{"compound": "Cr4GeC2S", "space_group": "P-6m2", "method": "DFT-r2SCAN", "average Bader volume of Cr [Å^3]": 9.0, "average Bader volume of Ge [Å^3]": 19.8, "average Bader volume of C [Å^3]": 10.9, "average Bader volume of S [Å^3]": 17.0}
{"compound": "SrCaNi2As2", "space_group": "P-3m1", "method": "DFT-r2SCAN", "average Bader volume of Sr [Å^3]": 18.8, "average Bader volume of Ca [Å^3]": 13.7, "average Bader volume of Ni [Å^3]": 18.0, "average Bader volume of As [Å^3]": 26.9}
{"compound": "Nb2SeSBr2", "space_group": "Imm2", "method": "DFT-r2SCAN", "average Bader volume of Nb [Å^3]": 14.2, "average Bader volume of Se [Å^3]": 27.8, "average Bader volume of S [Å^3]": 24.9, "average Bader volume of Br [Å^3]": 30.0}
{"compound": "Li4Y3ThS8", "space_group": "R-3m", "method": "DFT-r2SCAN", "average Bader volume of Li [Å^3]": 3.9, "average Bader volume of Y [Å^3]": 14.5, "average Bader volume of Th [Å^3]": 20.7, "average Bader volume of S [Å^3]": 31.3}
{"compound": "Sc2NSe", "space_group": "R-3m", "method": "DFT-r2SCAN", "average Bader volume of Sc [Å^3]": 10.1, "average Bader volume of N [Å^3]": 16.0, "average Bader volume of Se [Å^3]": 25.4}
{"compound": "Mg2In3Ga", "space_group": "Pmm2", "method": "DFT-r2SCAN", "average Bader volume of Mg [Å^3]": 8.1, "average Bader volume of In [Å^3]": 31.4, "average Bader volume of Ga [Å^3]": 27.5}
{"compound": "Cs2PaUSe6", "space_group": "Fm-3m", "method": "r2SCAN+rVV10", "average Bader volume of Cs [Å^3]": 36.9, "average Bader volume of Pa [Å^3]": 19.9, "average Bader volume of U [Å^3]": 19.6, "average Bader volume of Se [Å^3]": 35.8}
{"compound": "Na3B3O4(OH)4", "space_group": "Cc", "method": "DFT-r2SCAN", "average Bader volume of Na [Å^3]": 8.9, "average Bader volume of H [Å^3]": 1.7, "average Bader volume of B [Å^3]": 1.3, "average Bader volume of O [Å^3]": 16.4}
{"compound": "Ti2MoSi2", "space_group": "P4/mbm", "method": "DFT-r2SCAN", "average Bader volume of Ti [Å^3]": 10.0, "average Bader volume of Mo [Å^3]": 18.8, "average Bader volume of Si [Å^3]": 17.4}
{"compound": "La3SnTe2", "space_group": "C2/c", "method": "r2SCAN+rVV10", "average Bader volume of La [Å^3]": 25.0, "average Bader volume of Sn [Å^3]": 45.1, "average Bader volume of Te [Å^3]": 43.4}
{"compound": "C13H10BrN3O2", "space_group": "P-1", "method": "r2SCAN+rVV10", "average Bader volume of C [Å^3]": 9.2, "average Bader volume of H [Å^3]": 6.2, "average Bader volume of O [Å^3]": 16.7, "average Bader volume of N [Å^3]": 13.3, "average Bader volume of Br [Å^3]": 35.9}
{"compound": "Mg4Au3Zn", "space_group": "P4/mmm", "method": "DFT-r2SCAN", "average Bader volume of Mg [Å^3]": 5.8, "average Bader volume of Au [Å^3]": 29.9, "average Bader volume of Zn [Å^3]": 26.5}